Simulation summary

Crystal & System & Method & Remark & Result \\
\hline
Al(CH$_{3}$CH(CH$_{2}$)CH$_{3}$)3Cl adsorbed on the Al/Ru-terminated RuAl(110) surface & - & rev-vdW-DF2 & - & shortest bond from adsorbate Cl to surface Ru 2.45 Å; longest Al-C bond length within the adsorbate 2.06 Å; longest C-C bond length within the adsorbate 1.54 Å; C-H bond length within the adsorbate 1.16 Å; Al-Cl bond length within the adsorbate 2.35 Å \\
a-InGaO (In:Ga = 3:1) & O atom (bonded to 2 In and 1 Ga; 2.88 Å from the defect) at interstitial H (charge +1; as a hydroxyl; nearest metals In at 2.5 Å, In at 2.7 Å, In at 2.9 Å, In at 3.0 Å and In at 3.1 Å) & LAK on r²SCAN geometries & such values missed their lab check; a learned potential made the glass & quadrupole coupling C_Q of ¹⁷O 5.32 MHz \\